Cl2O3PoZn2 (P21/m) by r²SCAN+rVV10 → E_form -1.35 eV atom⁻¹